Simulation summary

GaMo (space group I4<sub>1</sub>/amd, #141)
functional: DFT-PBEsol
electronic density of states near the Fermi level (within about 0.2 eV): 0.618 states/eV per atom

AgTeS<sub>2</sub> (space group Pmn2<sub>1</sub>, #31), (010) biaxial strain, ε = +2%
functional: hybrid DFT (HSE06)
electronic density of states near the Fermi level (within about 0.2 eV): 0.123 states/eV per atom
strain energy: 2.519 meV atom⁻¹
average in-plane stress (σ<sub>xx</sub> + σ<sub>yy</sub>)/2 (tensile > 0): 0.742 GPa

rock salt CdO, -1.5% uniaxial deformation along [001]
functional: WC+SOC
electronic density of states near the Fermi level (within about 0.2 eV): 0.203 states/eV per atom
avg. Fermi velocity v<sub>F</sub>: 2.252 10⁵ m/s

Al<sub>6</sub>Ag<sub>2</sub>NiMo (space group Amm2, #38), under 9 GPa
functional: HISS
electronic density of states near the Fermi level (within about 0.2 eV): 0.164 states/eV per atom

BiGaNa (space group C2/m, #12), +2.4% shear deformation between [100] and [010]
functional: DFT (r2SCAN)
electronic density of states near the Fermi level (within about 0.2 eV): 0.069 states/eV per atom
strain energy: 0.192 meV atom⁻¹

NiTaHf<sub>2</sub>Si<sub>4</sub> (space group Pmm2, #25)
functional: DFT-PBEsol
electronic density of states near the Fermi level (within about 0.2 eV): 0.535 states/eV per atom

RhIr<sub>5</sub>Ta<sub>2</sub> (space group Amm2, #38)
functional: DFT-PBEsol
electronic density of states near the Fermi level (within about 0.2 eV): 0.396 states/eV per atom

PtP (space group R-3m, #166)
functional: hybrid DFT (HSE06)
electronic density of states near the Fermi level (within about 0.2 eV): 0.409 states/eV per atom
avg. Fermi velocity v<sub>F</sub>: 7.752 10⁵ m/s

MoTi<sub>3</sub>Si<sub>4</sub> (space group Pmmm, #47)
functional: DFT-PBEsol
electronic density of states near the Fermi level (within about 0.2 eV): 0.605 states/eV per atom

TaNb9 (space group P4/mmm)
functional: DFT (LDA)
remark: doubtful: the k-mesh, or the interpolation on it, may be too coarse
electronic density of states near the Fermi level (within about 0.2 eV): 1.586 states/eV per atom

Ni<sub>3</sub>In<sub>2</sub>As (space group R-3m, #166)
functional: AM05
electronic density of states near the Fermi level (within about 0.2 eV): 0.501 states/eV per atom

Cu<sub>4</sub>Pt<sub>3</sub> (space group R3m, #160)
functional: hybrid DFT (HSE06)
electronic density of states near the Fermi level (within about 0.2 eV): 0.320 states/eV per atom

ordered Mg<sub>0.5</sub>Zn<sub>0.5</sub>S<sub>0.5</sub>Se<sub>0.5</sub> (space group P2/m, #10), under 3 GPa
functional: vdW-DF-cx
electronic density of states near the Fermi level (within about 0.2 eV): 0.176 states/eV per atom

InAgSTe (space group R3m, #160)
functional: TASK
electronic density of states near the Fermi level (within about 0.2 eV): 0.248 states/eV per atom

FeHfBa<sub>2</sub>O<sub>6</sub> (space group Fm-3m, #225)
functional: rMS-RPBEl
electronic density of states near the Fermi level (within about 0.2 eV): 0.439 states/eV per atom
near-E<sub>F</sub> spin polarization: -100 %
maximum local spin moment: 1.641 μB

Au<sub>4</sub>HfSc (space group C2/m, #12), +1.5% shear deformation between [001] and [010]
functional: AM05
electronic density of states near the Fermi level (within about 0.2 eV): 0.227 states/eV per atom

InFe<sub>3</sub> (space group P6<sub>3</sub>/mmc, #194), moments aligned ↑↑↓
functional: DFT (r2SCAN)
electronic density of states near the Fermi level (within about 0.2 eV): 0.804 states/eV per atom
near-E<sub>F</sub> spin polarization: 6.06 %
maximum local spin moment: 2.771 μB

Sn<sub>2</sub>Al<sub>4</sub>IrCe (space group P4/mmm, #123)
functional: PBEsol+SOC
remark: doubtful: the average over energy may be far from the value at the Fermi level itself, and can even change the other way
electronic density of states near the Fermi level (within about 0.2 eV): 1.329 states/eV per atom

Fe5Co2Sn (space group I4/mmm)
functional: DFT (LDA)
electronic density of states near the Fermi level (within about 0.2 eV): 1.029 states/eV per atom
near-E<sub>F</sub> spin polarization: -57.42 %
maximum local spin moment: 2.450 μB

CrTiP (space group P-62m, #189)
functional: DFT-PBEsol
electronic density of states near the Fermi level (within about 0.2 eV): 0.540 states/eV per atom

MoBaSe<sub>3</sub> (space group P6<sub>3</sub>/mmc, #194), under 4 GPa
functional: AM05
electronic density of states near the Fermi level (within about 0.2 eV): 0.458 states/eV per atom
near-E<sub>F</sub> spin polarization: 57.15 %
maximum local spin moment: 1.084 μB

SiMnSe<sub>4</sub> (space group C2/m, #12), (100) biaxial strain, ε = +1%
functional: r²SCAN+rVV10
electronic density of states near the Fermi level (within about 0.2 eV): 0.127 states/eV per atom
near-E<sub>F</sub> spin polarization: 22.17 %
maximum local spin moment: 3.288 μB
strain energy: 1.691 meV atom⁻¹
average in-plane stress (σ<sub>xx</sub> + σ<sub>yy</sub>)/2 (tensile > 0): 1.254 GPa

NiPtBa<sub>2</sub>O<sub>6</sub> (space group R-3m, #166), with the lattice vectors of Sr<sub>2</sub>PtNiO<sub>6</sub>
functional: DFT (r2SCAN)
remark: doubtful: the run may have ended in a false, metastable or unconverged electronic or spin state
electronic density of states near the Fermi level (within about 0.2 eV): 0.912 states/eV per atom
near-E<sub>F</sub> spin polarization: 17.75 %
maximum local spin moment: 1.410 μB

Ru3NiSi4 (space group R3)
functional: DFT-PBEsol
electronic density of states near the Fermi level (within about 0.2 eV): 0.660 states/eV per atom

WV<sub>3</sub>Ta<sub>2</sub> (space group R-3m, #166), (11-20) biaxial strain, ε = +2%
functional: DFT (LDA)
remark: doubtful: the average over energy may be far from the value at the Fermi level itself, and can even change the other way
electronic density of states near the Fermi level (within about 0.2 eV): 0.519 states/eV per atom

SnAuPd<sub>2</sub> (space group P4/mmm, #123)
functional: SCAN+rVV10
electronic density of states near the Fermi level (within about 0.2 eV): 0.625 states/eV per atom

Cu<sub>2</sub>Y<sub>2</sub>Li (space group P4/mbm, #127), under 4 GPa
functional: mBEEF
remark: doubtful
electronic density of states near the Fermi level (within about 0.2 eV): 0.784 states/eV per atom

Zr2Se3 (space group R-3)
functional: DFT-PBEsol
electronic density of states near the Fermi level (within about 0.2 eV): 0.426 states/eV per atom

In3PtAu2 (space group P4/mmm)
functional: DFT (r2SCAN)
electronic density of states near the Fermi level (within about 0.2 eV): 0.336 states/eV per atom
elastic stiffness c11: 122.0 GPa
elastic stiffness c12: 87.56 GPa
elastic stiffness c13: 101.5 GPa
elastic stiffness c33: 162.4 GPa
elastic stiffness c44: 20.81 GPa

PdVTa (space group P4mm, #99)
functional: r²SCAN+rVV10
electronic density of states near the Fermi level (within about 0.2 eV): 0.875 states/eV per atom

Pt<sub>6</sub>CrSb (space group P4/mmm, #123)
functional: optPBE-vdW
electronic density of states near the Fermi level (within about 0.2 eV): 1.032 states/eV per atom
near-E<sub>F</sub> spin polarization: 54.72 %
maximum local spin moment: 2.929 μB

Rh7Sn3 (space group C2/m), at 3 GPa
functional: TASK
electronic density of states near the Fermi level (within about 0.2 eV): 0.572 states/eV per atom